| Formula | Space group | Method | Calculated min. direct gap [eV] |
|---|---|---|---|
| Rb3PaU3Se8 | R-3m | hybrid DFT (HSE06) | 0.67 |